crystal & space group & theory & result \\
\hline
NbV$_3$W & C2/m & r2SCAN & spin contribution to the total magnetic moment with SOC 0.33 μB per formula unit \\
C$_{12}$H$_{10}$ClFN$_2$O$_2$ & P-1 & r²SCAN+rVV10 & rigidity modulus 4.6 GPa; Young's modulus E 12.3 GPa; Poisson coefficient 0.33; ρ 1.59 g/cc; bulk modulus 11.3 GPa; universal anisotropic index 4.5 \\